First-principles data

When the (010) facet of Ga2PSb (Cm, monoclinic) (10.2 Å thick) is calculated with r2SCAN, the E_vac − E_CBM is 4.09 eV.

We ran HSE06 on the (110) facet of Al2SbBi (I-42d, tetragonal) (17.7 Å thick) and found that its E_vac − E_CBM is 3.87 eV.

When the (010) facet of Sr2FeNbO6 (P21/c, monoclinic) (8.3 Å thick) is calculated with r2SCAN (remark: not the ground state), the E_vac − E_CBM is 4.44 eV.

When the (010) facet of Ga3NPSb (Cm, monoclinic) (3.7 Å thick) is calculated with HISS, the E_vac − E_CBM is 3.36 eV.

When the (11-20) facet of Hg2Zn2S3Te (P3m1, trigonal) (10.1 Å thick) is calculated with PBEsol, the E_vac − E_CBM is 4.35 eV.

We ran PBEsol on a two-dimensional crystal of Hf2PtSe4Te2 (remark: doubtful) and found that its E_vac − E_CBM is 4.53 eV.

We ran PBEsol on the (010) facet of SrCO3 (P21/m, monoclinic) (7.6 Å thick) and found that its E_vac − E_CBM is 1.86 eV.

When the (11-20) facet of Cd2Zn2S3Se (R3m, rhombohedral) (10.0 Å thick) is calculated with HSE06, the E_vac − E_CBM is 3.79 eV.

When the (010) facet of Cu2ZnSiS3Se (Cm, monoclinic) (11.1 Å thick) is calculated with r2SCAN+D3(BJ), the E_vac − E_CBM is 3.86 eV.

We ran HSE06 on a sheet of Ge2SeTe (Pmc21) (1 layer) and found that its E_vac − E_CBM is 3.24 eV.

When a two-dimensional crystal of BiSb2GaSe6 (Cm, monoclinic) (1 layer thick) is calculated with HSEsol+SOC (remark: doubtful), the E_vac − E_CBM is 5.06 eV.

When the (010) facet of Ag2ClBr (Fmm2, orthorhombic) (5.9 Å thick) is calculated with HSE06, the E_vac − E_CBM is 3.52 eV.

When the (11-20) facet of TlCdSbCl6 (P312, trigonal) (13.7 Å thick) is calculated with SCAN, the E_vac − E_CBM is 3.36 eV.

We ran HSE12 on the (11-20) facet of AcCuF6 (R-3m, rhombohedral) (10.7 Å thick) and found that its E_vac − E_CBM is 7.19 eV.

We ran r2SCAN+D3(BJ) on the (10-11) surface of A-type Y2O3 (P-3m1) (5.5 Å film) and found that its E_vac − E_CBM is 1.33 eV. In experiments on Y2O3 (Ia-3), the electron affinity is 1.84 eV.

We ran PBEsol on the (110) facet of Cd2Mn3O8 (C2/m, monoclinic) (15.1 Å thick) (remark: not the ground state) and found that its E_vac − E_CBM is 4.93 eV.

We ran HSE12s on the (100) facet of Cd3Zn2S5 (Imm2, orthorhombic) (4.0 Å thick) and found that its E_vac − E_CBM is 3.35 eV.

We ran r2SCAN on the (100) facet of Cs3TaO4 (I-42m, tetragonal) (9.2 Å thick) and found that its E_vac − E_CBM is 1.62 eV.

We ran PBEsol on the (001) facet of alpha-BaCu2Se2 (5.3 Å thick) and found that its E_vac − E_CBM is 2.91 eV.

We ran LDA on the (100) surface of Tl4InBr5 (I4/m) (5.2 Å film) and found that its E_vac − E_CBM is 3.18 eV.

We ran HSE06 on a slab model of the (010) surface of Ca2MnO4 (approximately 14 Å thick, indexed in the unit cell of the ordered structure) and found that its E_vac − E_CBM is 2.80 eV.

We ran r2SCAN+D4 on the (010) facet of TeO2 (Fdd2, orthorhombic) (10.6 Å thick) and found that its E_vac − E_CBM is 2.57 eV.

When the (11-20) facet of InAl4AsSb4 (R3m, rhombohedral) (8.7 Å thick) is calculated with HISS, the E_vac − E_CBM is 3.92 eV.

When the (010) surface of In3Al2P5 (Cm) (8.1 Å film) is calculated with r2SCAN+D4, the E_vac − E_CBM is 3.94 eV.

We ran HISS on a two-dimensional crystal of In8TeS2Se5 (Pm, monoclinic) (1 layer thick) (remark: doubtful) and found that its E_vac − E_CBM is 3.98 eV.

We ran HSE06 on the (001) surface of Ba2NbN3 (C2/c) (13.1 Å film) and found that its E_vac − E_CBM is 1.27 eV.

When the (110) facet of NaCl-type BaPo (5.0 Å thick) is calculated with r2SCAN+D4+SOC, the E_vac − E_CBM is 1.98 eV.

We ran r2SCAN+rVV10 on a sheet of HgGaTeI (P3m1) (1 layer) (remark: doubtful) and found that its E_vac − E_CBM is 3.73 eV.

When the (010) facet of Ra2PdO3 (Immm, orthorhombic) (8.2 Å thick) is calculated with r2SCAN, the E_vac − E_CBM is 2.37 eV.

We ran HSE06+D3(BJ) on a two-dimensional crystal of WMo2Se4Te2 (Cm, monoclinic) (2-layer stack) (remark: doubtful) and found that its E_vac − E_CBM is 4.49 eV.

When the (001) facet of pyrite-type SnN2 (12.7 Å thick) is calculated with TASK, the E_vac − E_CBM is 3.02 eV.

We ran GAM on the (100) surface of Rb2NbO3F (I4mm) (10.0 Å film) and found that its E_vac − E_CBM is 2.90 eV.